Formula, Symmetry, Case, Theory, WF [eV]
Ca4ZnGa3, Pmm2, "(001) surface, ending in Ca over Ga, Ga, Ca, Ca and Zn", DFT-r2SCAN, 2.70
FeNiAl2, P4/mmm, "(001) surface, ending in half a plane of Al over FeNi", DFT-r2SCAN, 4.11
half-Heusler HoAuPb(110), -, "outermost layer HoAuPb, subsurface HoAuPb", DFT-r2SCAN, 3.91
Sr11In7, Fm-3m, "(111) surface, ending in In over 3 Sr", DFT-r2SCAN, 2.94
PtGaCrO6(100), P4_2nm, "outermost layer 3 O, subsurface PtGaCr", DFT-r2SCAN, 6.63
Ca19In8N7(100), Fm-3m, "outermost layer 5 Ca, subsurface In4N", DFT-r2SCAN, 3.03
ScRhAu2, P4/mmm, "(001) surface, ending in 2 Au over ScRh", DFT-r2SCAN, 4.40
ScMgAu2Zn2(0001), P-3m1, "outermost layer AuZn, subsurface Sc", DFT-r2SCAN, 4.43